Simulation summary

Compound & System & Theory & Remark & Principal HFCC A(⁷⁵As), smallest in magnitude [MHz] & ⁷⁵As principal hyperfine coupling constant of intermediate magnitude [MHz] & Largest-magnitude principal value of the ⁷⁵As hyperfine tensor [MHz] \\
\hline
gallium monoarsenide (GaAs) & Ga–Zn complex (Ga$_{As}$–Zn$_{Ga}$), charge 0, spin 1/2, about Cs symmetry, nucleus: As with 4 Ga at 2.46 to 2.48 Å, 3.77 Å from the atom with the most spin, mean of 2 alike & HSE06 & probably depends on the cell's size; the isotropic part lacks core polarization; in a test radical the isotropic part was over 25% off the all-electron value & 7.07 & 9.26 & 43.6 \\